Pd3Al [Pm-3m] / MACE-MPA-0 (machine-learned potential) / bulk modulus 148 GPa